Q: What does HSE06 on r2SCAN geometries give for an O atom (neighbours Ga at 1.95 Å (which has 5 O), Zn at 2.06 Å (4 O), In at 2.12 Å (5 O), In at 2.29 Å (5 O); 1.58 Å from the defect) at an O vacancy (charge +2; the missing O was bonded to 1 In, 1 Ga and 2 Zn; nearest metals Ga at 2.0 Å, Zn at 2.1 Å, Zn at 2.2 Å, In at 2.4 Å and Ga at 3.5 Å) in amorphous InGaZnO$_{4}$ (a-InGaZnO$_{4}$) (remark: such values missed their lab check; a learned potential made the glass)?
A: The ¹⁷O quadrupolar coupling constant C_Q is -3.01 MHz and the quadrupolar asymmetry parameter η$_{Q}$ is 0.65.

Task: estimate the LAK on r2SCAN geometries result for an O atom (bonded to 4 In; 3.61 Å from the defect) at an O vacancy (charge 0; the missing O was bonded to 3 In; nearest metals In at 1.8 Å, In at 1.8 Å, In at 3.0 Å, In at 3.2 Å and In at 3.5 Å) in a-In–Ga–Zn–O with cation ratio In:Ga:Zn = 10:1:1 (remark: such values missed their lab check; a learned potential made the glass).
Answer: ¹⁷O quadrupolar coupling constant C_Q 2.99 MHz

Task: estimate the LAK on r2SCAN geometries result for an O atom (bonded to 3 In at 2.08 to 2.16 Å) in a-In–Ga–Zn–O with cation ratio In:Ga:Zn = 3:1:1 (quenched structure 3, no defects) (remark: such values missed their lab check; a learned potential made the glass).
Answer: ¹⁷O quadrupolar coupling constant C_Q 4.74 MHz

Q: What does DFT-r2SCAN give for an O atom (bonded to 1 In, 1 Ga and 1 Zn; 2.96 Å from the defect) at an O vacancy (charge +2; the missing O was bonded to 2 In, 1 Ga and 1 Zn; nearest metals Ga at 2.1 Å, In at 2.3 Å, Zn at 2.5 Å, In at 2.7 Å and Ga at 3.6 Å) in a-In–Ga–Zn–O with cation ratio In:Ga:Zn = 1:3:2 (remark: such values missed their lab check; a learned potential made the glass; includes a lasting rearrangement of the glass)?
A: The ¹⁷O quadrupolar coupling constant C_Q is 4.24 MHz and the quadrupolar asymmetry parameter η$_{Q}$ is 0.47.